TM run on PdCu2 (space group I4/mmm), (001) slab, t_film = 13.4 Å (remark: doubtful: it includes the strain energy of another functional's geometry) finished: surface energy γ = 2.21 J/m²
r²SCAN run on Sr4SnP (space group P4/mmm), (101) surface, 8.7 Å film finished: surface energy γ = 0.44 J/m²
r2SCAN+SOC run on SrRuRhP2 (space group I-4m2), (100) surface, 3.9 Å film (remark: doubtful: it includes the strain energy of another functional's geometry) finished: surface energy γ = 1.40 J/m²
r2SCAN+D3(BJ) run on Cd5Se4Te (space group I-4), (100) slab, t_film = 9.7 Å finished: surface energy γ = 0.75 J/m²
r²SCAN run on Mo4AlS8 (space group I-4m2), (001) surface, 4.8 Å film finished: surface energy γ = 0.49 J/m²
r2SCAN+rVV10 run on Ti3MoCo2Si3 (space group Amm2), (010) slab, t_film = 10.7 Å finished: surface energy γ = 3.00 J/m²
PET-MAD-S 1.6 (machine-learned potential) run on scheelite scandium vanadate, (001) slab, t_film = 10.5 Å finished: surface energy γ = 0.64 J/m²
r2SCAN+SOC run on La4AgAl (space group P4/mmm), (110) slab, t_film = 10.9 Å finished: surface energy γ = 0.75 J/m²
PET-OMat-S (machine-learned potential) run on NbNi2Si2 (space group I4/mmm), (100) slab, t_film = 5.4 Å finished: surface energy γ = 2.19 J/m²
PET-MAD-S 1.6 (machine-learned potential) run on RhSn4 (space group I4_1/acd), (001) slab, t_film = 5.8 Å finished: surface energy γ = 0.54 J/m²
SevenNet-l3i5 (machine-learned potential) run on Hf2WGa2 (space group P4/mbm), (100) surface, 10.3 Å film finished: surface energy γ = 1.67 J/m²
GGA-PBEsol run on FePt2 (space group I4/mmm), (001) surface, 22.6 Å film finished: surface energy γ = 1.86 J/m²